Calculated properties

[DFT (r2SCAN)] zinc-blende aluminum arsenide, (111) in-plane biaxial strain of +1.6%, no out-of-plane cell relaxation: reciprocal of the direction-averaged inverse hole effective mass = 0.260 m_0, E(ε) − E(0) = 6.741 meV/atom, ⟨σ_∥⟩ (tension positive) = 2.863 GPa
[DFT-LDA] Y2ScGaN4 (R-3m): reciprocal of the direction-averaged inverse hole effective mass = 0.589 m_0
[DFT (PBEsol)] Mg3P2 (P-3m1): reciprocal of the direction-averaged inverse hole effective mass = 0.295 m_0, Hill-averaged shear modulus G_H = 30.16 GPa, VRH-averaged elastic modulus E = 78.24 GPa, stiffness matrix element C11 = 118.0 GPa, stiffness matrix element C12 = 55.68 GPa
[r2SCAN+SOC] tetragonal Cu₂BaSe₂ (I4/mmm, no. 139), (001) in-plane biaxial strain of -1.5%, no out-of-plane cell relaxation: reciprocal of the direction-averaged inverse hole effective mass = 0.327 m_0
[DFT (PBEsol)] Pb3CdTe4 (R-3m) (remark: doubtful: the gap is so narrow that the bands may be inverted): reciprocal of the direction-averaged inverse hole effective mass = 0.235 m_0
[DFT-LDA] tetragonal AlGa₂InAs₄ (P4̄m2, no. 115): reciprocal of the direction-averaged inverse hole effective mass = 0.080 m_0
[DFT (PBEsol)] cubic PbCa₃Te₄ (Pm3̄m, no. 221): reciprocal of the direction-averaged inverse hole effective mass = 0.139 m_0, Hill-averaged shear modulus G_H = 23.95 GPa, VRH-averaged elastic modulus E = 60.17 GPa, maximum zone-centre vibrational frequency of the computational cell = 161.1 cm⁻¹, Poisson's ratio (Voigt–Reuss–Hill average) = 0.256, polycrystalline longitudinal sound velocity = 3.669 km/s
[WC] zinc-blende ZnSe (F-43m), +2% uniaxial strain along [001], other dimensions held: reciprocal of the direction-averaged inverse hole effective mass = 0.202 m_0, E(ε) − E(0) = 1.476 meV/atom, σ_uniaxial (tensile > 0) = 1.703 GPa; vs measured: unstrained ZnSe (zincblende, F-43m): hole mass 0.6 m_e (300 K)